Calculated properties

Task: estimate the r²SCAN result for BaBe3O4 (P-62c, No. 190).
Answer: net magnetic moment μ 0.00 μB per atom